Calculated properties

Calculations on cubic MgS2 [Pa-3, cubic] with the study of doping limits (r2SCAN, against HSE06's band edges) yield a p-type doping limit above the valence-band top of -0.39 eV and a n-type doping limit below the conduction-band bottom of 1.26 eV.
Calculations on Lu2S3 [Pnma] with r2SCAN+rVV10 yield a volume of 20.1 Å³/atom.
With DFT-r2SCAN, we obtain for orthorhombic TbNiSn [Pnma, orthorhombic] a volume of 20.3 Å³/atom.
Calculations on hexagonal YZrRe3Os(0001) surface [P-6m2, hexagonal] with DFT-r2SCAN yield a surface energy of 2.58 J/m2.